First-principles data

With GFN1-xTB (tight binding), we obtain for fluorite-type NiSi2 (+1.5% (001) biaxial strain, out-of-plane dimension fixed) (remark: without LO-TO splitting) a top zone-centre optical mode of 175 cm-1.
With SevenNet-0 (machine-learned potential), we obtain for Ag6InSb (silver indium antimonide) (I4/mmm, no. 139) (remark: without LO-TO splitting) a top zone-centre optical mode of 129 cm-1.
Calculations on intermetallic LaGa2 (P6/mmm, no. 191) (-2% strain applied along the [1-100] axis) with HISS (remark: without LO-TO splitting) yield a top zone-centre optical mode of 268 cm-1.
With GGA-PBEsol, we obtain for NaCuBi2O2Se2 (P-4m2) (remark: without LO-TO splitting) a top zone-centre optical mode of 406 cm-1.
Calculations on Cs2KRbSe6 (cesium potassium rubidium selenide) (Cm, no. 8) with PET-OMAD-S (machine-learned potential) (remark: without LO-TO splitting) yield a top zone-centre optical mode of 243 cm-1.
With MACE-MPA-0 (machine-learned potential), we obtain for MgIrRuFeC (Pmmm, no. 47) (remark: not the ground state; without LO-TO splitting) a top zone-centre optical mode of 546 cm-1.
Calculations on C2H3P (Cmc21) (at 3 GPa) with rVV10 (remark: without LO-TO splitting) yield a top zone-centre optical mode of 2952 cm-1.
With GGA-PBEsol, we obtain for SnPbSSe (Pmmn, no. 59) (remark: without LO-TO splitting) a top zone-centre optical mode of 188 cm-1.
Calculations on Mg2Ga2O2Se3 (P-3m1, no. 164) with rev-vdW-DF2 (remark: without LO-TO splitting) yield a top zone-centre optical mode of 681 cm-1.
With GGA-PBEsol, we obtain for Rh4Ir2In2BC (I4/mmm, no. 139) (remark: without LO-TO splitting) a top zone-centre optical mode of 810 cm-1.
With r2SCAN+D3(BJ), we obtain for C10H2Cl2O2S2 (P21/c, no. 14) (under 8 GPa pressure) (remark: without LO-TO splitting) a top zone-centre optical mode of 3321 cm-1.
Calculations on SrCdCu2As2 (P-3m1) with PET-MAD-S 1.6 (machine-learned potential) (remark: without LO-TO splitting) yield a top zone-centre optical mode of 196 cm-1.